First-principles data

We ran r²SCAN on MgAl₃ (Cmmm) and found that its density of states within about 0.2 eV of the Fermi level is 0.351 states/eV per atom.

When ZrW2TiSi4 (Pmm2) is calculated with GGA-PBE, the density of states within about 0.2 eV of the Fermi level is 0.411 states/eV per atom.

We ran GGA-PBEsol on TaMoN2 (P-3m1) and found that its density of states within about 0.2 eV of the Fermi level is 0.383 states/eV per atom and its mean Fermi velocity is 6.292 10⁵ m/s.

We ran GGA-PBEsol on ordered Ta₀.₅Nb₀.₅ (P4/nmm) and found that its density of states within about 0.2 eV of the Fermi level is 1.474 states/eV per atom.

When Pd6GeSi2 (P-62m) is calculated with r²SCAN, the density of states within about 0.2 eV of the Fermi level is 0.226 states/eV per atom.

When Co₅Ni (P2/m) (under biaxial strain of -0.75% in the (001) plane) is calculated with WC, the density of states within about 0.2 eV of the Fermi level is 1.074 states/eV per atom, the spin polarisation near the Fermi level is -70.83 % and the largest spin moment on one atom is 1.686 μB.

When IrAgCd4Al2 (R3m) (at 20 GPa) is calculated with GGA-PBE, the density of states within about 0.2 eV of the Fermi level is 0.246 states/eV per atom.

We ran GGA-PBEsol on Li₂PdGa (F4̄3m) and found that its density of states within about 0.2 eV of the Fermi level is 0.359 states/eV per atom and its mean Fermi velocity is 8.588 10⁵ m/s.

When Mg₃Ge (P6₃/m) is calculated with GGA-PBE (remark: doubtful: the k-mesh, or the interpolation on it, may be too coarse), the density of states within about 0.2 eV of the Fermi level is 0.384 states/eV per atom.

When Pt₃NiGe₂Si₂ (Pm) (+1.5% shear, axes [010] and [100]) is calculated with GGA-PBEsol, the density of states within about 0.2 eV of the Fermi level is 0.284 states/eV per atom, the energy relative to the unstrained cell is 0.816 meV/atom and the shear stress is 1.173 GPa.

We ran revPBE on Co2ZrSi6 (P-3m1) (+2% biaxial strain in the (11-20) plane) and found that its density of states within about 0.2 eV of the Fermi level is 0.309 states/eV per atom, its energy relative to the unstrained cell is 9.255 meV/atom and its mean in-plane stress, positive in tension is 4.751 GPa.

When ZrTiN2 (P4/mmm) (at 3 GPa) is calculated with r²SCAN, the density of states within about 0.2 eV of the Fermi level is 0.414 states/eV per atom and the mean Fermi velocity is 7.326 10⁵ m/s.

When CdSnS₂ (P4mm) (under 2 GPa pressure) is calculated with revTPSS (remark: doubtful), the density of states within about 0.2 eV of the Fermi level is 0.205 states/eV per atom.

When LaNiSi (I41md) is calculated with GGA-PBE, the density of states within about 0.2 eV of the Fermi level is 0.746 states/eV per atom.

We ran GGA-PBEsol on In₆CS (P6̄m2) and found that its density of states within about 0.2 eV of the Fermi level is 0.572 states/eV per atom.

When Ni₄PtSi₃ (R3) is calculated with RPBE, the density of states within about 0.2 eV of the Fermi level is 0.497 states/eV per atom.

We ran WC on Si₂CGe (P3m1) (-3.6% strain applied along the [0001] axis) and found that its density of states within about 0.2 eV of the Fermi level is 0.195 states/eV per atom and its mean Fermi velocity is 4.499 10⁵ m/s.

When Fe₅Rh₄Ni (P4/m) is calculated with GGA-PBE, the density of states within about 0.2 eV of the Fermi level is 1.121 states/eV per atom, the spin polarisation near the Fermi level is -81.05 % and the largest spin moment on one atom is 3.219 μB.

When silicon carbide (SiC) (Cm) is calculated with LDA, the density of states within about 0.2 eV of the Fermi level is 0.161 states/eV per atom.

When NbAl₂ (I4/mmm) is calculated with r²SCAN, the density of states within about 0.2 eV of the Fermi level is 0.618 states/eV per atom and the mean Fermi velocity is 5.058 10⁵ m/s.

When Sr₂FeTaO₆ (P4/mmm) (+1.6% strain applied along the [100] axis) is calculated with r²SCAN, the density of states within about 0.2 eV of the Fermi level is 0.136 states/eV per atom, the spin polarisation near the Fermi level is -65.82 %, the largest spin moment on one atom is 4.013 μB, the energy relative to the unstrained cell is 2.947 meV/atom and the uniaxial stress, positive in tension is 4.698 GPa.

We ran LDA on TaSiC2 (P63mc) and found that its density of states within about 0.2 eV of the Fermi level is 0.343 states/eV per atom.

We ran LDA on Mo (Fm-3m) and found that its density of states within about 0.2 eV of the Fermi level is 1.225 states/eV per atom and its mean Fermi velocity is 5.608 10⁵ m/s.

When tin (Sn) (Ia3̄) is calculated with GGA-PBEsol, the density of states within about 0.2 eV of the Fermi level is 0.303 states/eV per atom and the energy relative to the diamond structure is 59.99 meV/atom.